Q: What does LAK on r2SCAN geometries give for an O atom (bonded to 2 In and 1 Ga; 3.80 Å from the defect) at an O vacancy (charge 0; the missing O was bonded to 2 In and 1 Zn; nearest metals In at 1.7 Å, In at 2.0 Å, Zn at 2.6 Å, Ga at 3.4 Å and Ga at 3.7 Å) in amorphous-phase InGaZnO₄ (remark: such values missed their lab check; a learned potential made the glass)?
A: The nuclear quadrupole coupling constant C_Q of ¹⁷O is 2.95 MHz.